Calculated properties

| formula | system | method | ρ [g/cm3] | lattice constant along the shortest cell axis [Å] | second-shortest cell length [Å] | longest lattice parameter [Å] |
|---|---|---|---|---|---|---|
| solid Os(C10H16)(cod) (C10H16 has SMILES C=C[CH-]CCC(C)=C([CH2-])C) | molecular crystal, space group Pbca, 8 formula units per primitive cell, hypothetical packing copied from the Ru analogue | rev-vdW-DF2 | 1.955 | 8.791 | 14.131 | 23.781 |